[HSE06+D3] Cl2 Ge1 La2 (space group R3̄m), biaxially strained by +2.4% in the (0001) plane, cell otherwise fixed: electron effective mass m* = 0.46 m0
[OFR2] Mo1 Nb5 (space group P4/mmm): volume = 17.2 A^3/atom
[HSE06+D3(BJ)] C6H8N2O2 (space group P21/c), +1.2% biaxial strain in the (001) plane: theoretical minimum direct energy gap = 3.355 eV, hole effective mass (harmonic mean over directions) = 2.985 m0, strain energy = 0.102 meV atom⁻¹, average in-plane stress (σxx + σyy)/2 (tensile > 0) = 0.183 GPa
[MACE-MPA-0 (machine-learned potential)] La1 O1 Sc1 (space group P4/nmm), same cell size and shape as LaAlO: polycrystalline shear modulus in the Voigt-Reuss-Hill approximation = 14.66 GPa, modulus of elasticity (Hill average) = 39.47 GPa, elastic tensor component C11 = 63.78 GPa, elastic tensor component C12 = 47.51 GPa, elastic tensor component C13 = 24.86 GPa, elastic tensor component C33 = 66.74 GPa